LaScIn2 (space group P4/mmm) / r2SCAN / reflectivity at 450 nm 56 % / reflectivity at 550 nm 61 % / reflectivity at 633 nm 59 % / reflectivity at 650 nm 58 %
SnAg₂La (space group Fm-3m) / r2SCAN / reflectivity at 450 nm 49 % / reflectivity at 550 nm 53 % / reflectivity at 633 nm 60 % / reflectivity at 650 nm 61 %